Computed values

hexagonal silicon nitride in P63/m, β-Si3N4 prototype, stretched along [2-1-13] with all other strains free to relax by r²SCAN => length of the most stretched Si–N bond at 0% tensile strain 1.729 angstrom, length of the most stretched Si–N bond at 1% tensile strain 1.733 angstrom, length of the most stretched Si–N bond at 2.5% tensile strain 1.740 angstrom, length of the most stretched Si–N bond at 5% tensile strain 1.753 angstrom, length of the most stretched Si–N bond at 7.5% tensile strain 1.767 angstrom, length of the most stretched Si–N bond at 10% tensile strain 1.785 angstrom